Computed values

Task: estimate the r2SCAN result for BiW3O9 in P6/mmm, no. 191.
Answer: net magnetization 0.08 μB/atom

Task: estimate the r2SCAN result for LaBC2N2 in R-3m, no. 166.
Answer: net magnetization 0.00 μB/atom